CoPt2Ni (space group R-3m)
functional: vdW-DF-cx
calculated energy band gap: 0.00 eV

BaRu2O8 (space group #12)
functional: MACE-MPA-0 (machine-learned potential)
K0: 25 GPa

Rb2WBr6 (space group #225)
functional: r2SCAN
formation energy from the elements: -1.31 eV per atom
experimental value: formation enthalpy -1106 kJ/mol, or -1.274 eV/atom (single crystal, 298 K)

L12 Fe3Ga (space group #221), substitutional Cd on the Ga site, 1-in-8 replacement
functional: BEEF-vdW
density of states N(E) averaged over approximately EF ± 0.4 eV: 0.634 states/eV per atom
DOS spin polarization near EF: -48.30 %
M_tot per cell: 56.68 μB
maximum site-projected spin moment: 2.443 μB